DFT results

r2SCAN meta-GGA predicts that Ag substituting for Ir in Zr3IrRhAuZn3 (P3) (1 in 6) has a density of states within about 0.4 eV of the Fermi energy of 0.590 states/eV per atom.

vdW-DF2 gives Ge substituting for In (next to 3 Ag, 12 Cu and 1 In) in AgCu8In3 (P3m1) (1 in 9) a density of states within about 0.4 eV of the Fermi energy of 0.309 states/eV per atom.

r2SCAN+rVV10 gives hexagonal Mg2CoAl3 (P6_3/mmc) a density of states within about 0.4 eV of the Fermi energy of 0.484 states/eV per atom.

r2SCAN meta-GGA gives a manganese substitutional on niobium in beta-diniobium carbide (1 in 18) a density of states within about 0.4 eV of the Fermi energy of 0.449 states/eV per atom, a spin polarization P close to the Fermi level of 2.92 %, a net spin magnetic moment per cell of 1.79 μB and a maximum local spin moment of 2.872 μB.

r2SCAN+SOC gives a neutral indium antisite on the yttrium site (next to 2 In, 3 Te and 10 Y) in hexagonal Y10In3Te3 (P-62m) (32-atom cell) a density of states within about 0.4 eV of the Fermi energy of 0.685 states/eV per atom.

vdW-DF-cx gives a neutral Pt vacancy (next to 12 Pt) in Pt7Al (Fm-3m) (32-atom cell) a density of states within about 0.4 eV of the Fermi energy of 1.050 states/eV per atom.

r2SCAN+SOC predicts that a neutral missing ruthenium atom in cubic WRu2Al (Fm-3m) (32-atom cell) has a density of states within about 0.4 eV of the Fermi energy of 0.837 states/eV per atom.

PBEsol+SOC predicts that tetragonal MgTiCu4 (P4/mmm) has a density of states within about 0.4 eV of the Fermi energy of 0.576 states/eV per atom, a maximum local spin moment of 0.298 μB and a largest single-atom μ_orb (magnitude) of 0.003 μB.

r2SCAN meta-GGA predicts that O substituting for F in PtAgF6 (P-31c) (2.78% O) has a density of states within about 0.4 eV of the Fermi energy of 0.596 states/eV per atom.

GGA-PBEsol gives a neutral nickel antisite on the titanium site in cubic TiPdNiGa (F-43m) (32-atom cell) a density of states within about 0.4 eV of the Fermi energy of 0.797 states/eV per atom.

BEEF-vdW predicts that Ta substituting for Ti in Hf3TiC4 (C2/m) (1 in 6) has a density of states within about 0.4 eV of the Fermi energy of 0.160 states/eV per atom.

DFT-LDA predicts that a platinum substitutional on titanium in L12 TiPd3 (1 in 8) (remark: doubtful: the average over energy may be far from the value at the Fermi level itself, and can even change the other way) has a density of states within about 0.4 eV of the Fermi energy of 0.558 states/eV per atom.